Simulation summary

face-centered cubic platinum
functional: rSCAN
remark: doubtful
density of states within about 0.4 eV of the Fermi level: 1.513 states/eV per atom

D022 NbGa3(100) slab, 7.5 Å thick layer
functional: DFT (PBEsol)
surface energy: 1.79 J/m2

rhombohedral GaAl3O6 (R3), Ge substituting for Al (GeAl) (site 2 of 3), 1 in every 12 substituted
functional: PBE+D3
net spin moment of the cell: 1 μB
largest spin moment on one atom: 0.613 μB

gallium oxide, (0001)-cut slab, t ≈ 9 Å, outermost Ga atoms replaced with In
functional: HSE06@PBE
electron affinity: 3.39 eV